According to r²SCAN+rVV10, Sr2IrCu [R3m] has a bulk resistivity times mean free path along the axis where the product is largest of 39.6 ×10⁻¹⁶ Ω m².
According to DFT-r2SCAN, FePt2Cu [I4/mmm] has a bulk resistivity times mean free path along the axis where the product is largest of 12.2 ×10⁻¹⁶ Ω m² and a spin polarization P of the electric current of 44 %.
According to DFT-r2SCAN, the Mg-Cu-Ga compound Mg2CuGa3 [Pmm2] has a bulk resistivity times mean free path along the axis where the product is largest of 16.8 ×10⁻¹⁶ Ω m².
At the DFT-r2SCAN level, the Ag-Au-Bi compound AgAu5Bi [P4/mmm] shows a bulk resistivity times mean free path along the axis where the product is largest of 13.1 ×10⁻¹⁶ Ω m².
According to DFT-r2SCAN, Sc5Mg2Cu2In [P4/mbm] has a bulk resistivity times mean free path along the axis where the product is largest of 33.6 ×10⁻¹⁶ Ω m².
According to DFT-r2SCAN, Sc5ZrCo4 [P4/mmm] has a bulk resistivity times mean free path along the axis where the product is largest of 207 ×10⁻¹⁶ Ω m².
At the DFT-r2SCAN level, the Ni-Al compound Ni3Al2 [P6_3/mmc] shows a bulk resistivity times mean free path along the axis where the product is largest of 37.4 ×10⁻¹⁶ Ω m².
According to DFT-r2SCAN, Y2ScZrAs4 (yttrium scandium zirconium arsenide) [P2/m] has a bulk resistivity times mean free path along the axis where the product is largest of 25.3 ×10⁻¹⁶ Ω m².
According to DFT-r2SCAN, the Ag-Zn-Al compound Ag2Zn3Al [C2/c] has a bulk resistivity times mean free path along the axis where the product is largest of 12.7 ×10⁻¹⁶ Ω m².
At the DFT-r2SCAN level, Ba4Pd3Si (barium palladium silicide) [Pmm2] shows a bulk resistivity times mean free path along the axis where the product is largest of 115 ×10⁻¹⁶ Ω m².
At the DFT-r2SCAN level, the La-Pt-Cu-Ga compound LaPt2CuGa2 [Cmmm] shows a bulk resistivity times mean free path along the axis where the product is largest of 18.7 ×10⁻¹⁶ Ω m².
At the DFT-r2SCAN level, the Ni-Pt compound NiPt [Cmmm] shows a bulk resistivity times mean free path along the axis where the product is largest of 9.98 ×10⁻¹⁶ Ω m² and a spin polarization P of the electric current of 25 %.